Calculated properties

Within HSE06, Pt(Si)–Bi(Si) in diamond cubic Si (space group Fd-3m) (in its lowest form at each charge) (remark: the spin is unsure; it may have changed its form) is found to have an E_f(ε) − E_f(0) for charge state q = +1 with E_F at the VBM, biaxial strain ε = -2% in the (001) plane, most favorable orientation of 12 meV and a ΔE_form (+1% strain, uniaxial stress ∥ [110], q = +1, E_F at VBM, most stable orientation) of -118 meV.